HSE06 predicts that interstitial F in alpha-quartz SiO2 (space group P3221) (charge 0, spin 1/2, about C1 symmetry, nucleus: O with 2 Si at 1.61 to 1.62 Å, 2.21 Å from the atom with the most spin) has an isotropic ¹⁷O hyperfine coupling a of -73.1 MHz, an axial ¹⁷O hyperfine coupling b (A∥ = a + 2b) of -23.8 MHz, a quadrupole coupling eQVzz/h of ¹⁷O of -5.20 MHz, a field-gradient asymmetry η of 0.50, a net spin on the atom (in its Voronoi cell) of 0.136 electrons and a net s spin on the atom (in its PAW sphere) of 0.010 electrons.

PBEsol on HSE06 geometries predicts that C on O's site in HfO2 (space group Pca21) (charge +1, spin 1/2, on the O site with 4 Hf at a mean 2.18 Å, about C1 symmetry, nucleus: O with 3 Hf at 2.04 to 2.22 Å, 2.56 Å from the atom with the most spin) (remark: the electron may be partly the host's own) has an isotropic ¹⁷O hyperfine coupling a of -16.9 MHz, an axial ¹⁷O hyperfine coupling b (A∥ = a + 2b) of -6.90 MHz, a quadrupole coupling eQVzz/h of ¹⁷O of 1.66 MHz and a net spin on the atom (in its Voronoi cell) of 0.048 electrons.

r²SCAN on HSE06 geometries predicts that an O self-interstitial in α-Al2O3 (charge +1, spin 1/2, about C1 symmetry, nucleus: O with 4 Al at 1.87 to 2.03 Å, 3.47 Å from the atom with the most spin) (remark: in a test radical the isotropic part was over 25% off the all-electron value) has an isotropic ¹⁷O hyperfine coupling a of -7.46 MHz and an axial ¹⁷O hyperfine coupling b (A∥ = a + 2b) of -4.41 MHz.

PBEsol on HSE06 geometries predicts that interstitial H next to interstitial O in HfZrO4 (space group Pc) (polar orthorhombic phase, Hf and Zr in alternate (001) planes, charge 0, spin 1/2, about C1 symmetry, nucleus: O with 1 H at 0.99 Å, 1 Hf at 2.14 Å and 2 Zr at 2.22 to 2.39 Å, part of the defect, 2.3 Å from the atom with the most spin) (remark: this charge is never the stable one) has an isotropic ¹⁷O hyperfine coupling a of -9.36 MHz, an axial ¹⁷O hyperfine coupling b (A∥ = a + 2b) of -3.87 MHz, a quadrupole coupling eQVzz/h of ¹⁷O of -4.03 MHz and a net spin on the atom (in its Voronoi cell) of 0.021 electrons.

HSE06 predicts that P on Si's site in HfSiO4 (space group I41/amd) (charge -2, spin 1/2, about C1 symmetry, nucleus: O with 1 Si at 1.67 Å and 2 Hf at 2.10 to 2.12 Å, 2.72 Å from the atom with the most spin) (remark: this charge is never the stable one) has an isotropic ¹⁷O hyperfine coupling a of -17.5 MHz, an axial ¹⁷O hyperfine coupling b (A∥ = a + 2b) of -1.98 MHz, a quadrupole coupling eQVzz/h of ¹⁷O of -2.35 MHz, a field-gradient asymmetry η of 0.44, a net spin on the atom (in its Voronoi cell) of 0.014 electrons and a net s spin on the atom (in its PAW sphere) of 0.002 electrons.

HSE06 predicts that F incorporated on the O sublattice adjacent to the Sn vacancy in rutile SnO2 (charge -2, spin 1/2, about C1 symmetry, nucleus: O with 3 Sn at 2.07 to 2.08 Å, 2.63 Å from the atom with the most spin) has an isotropic ¹⁷O hyperfine coupling a of -12.8 MHz, an axial ¹⁷O hyperfine coupling b (A∥ = a + 2b) of -11.4 MHz, a quadrupole coupling eQVzz/h of ¹⁷O of 5.84 MHz, a field-gradient asymmetry η of 0.12, a net spin on the atom (in its Voronoi cell) of 0.061 electrons and a net s spin on the atom (in its PAW sphere) of 0.002 electrons.

PBEsol on HSE06 geometries predicts that Zn on Ga's site in InGaZnO4 (space group P2/m) (Ga and Zn ordered in rows, charge 0, spin 1/2, about Cs symmetry, nucleus: O with 1 Zn at 2.00 Å and 3 In at 2.16 to 2.17 Å, 2.89 Å from the atom with the most spin, mean of 2 alike) has an isotropic ¹⁷O hyperfine coupling a of -5.91 MHz, an axial ¹⁷O hyperfine coupling b (A∥ = a + 2b) of -8.30 MHz and a net spin on the atom (in its Voronoi cell) of 0.052 electrons.

r²SCAN on HSE06 geometries predicts that Fe incorporated on the Zr sublattice in monoclinic ZrO2 (space group P21/c, No. 14) (charge 0, spin 2, about C1 symmetry, nucleus: O with 1 Fe at 2.02 Å and 3 Zr at 2.19 to 2.54 Å, 2.02 Å from the atom with the most spin) (remark: the ground state is unsure; in a test radical the isotropic part was over 25% off the all-electron value) has an isotropic ¹⁷O hyperfine coupling a of -5.64 MHz and an axial ¹⁷O hyperfine coupling b (A∥ = a + 2b) of 1.64 MHz.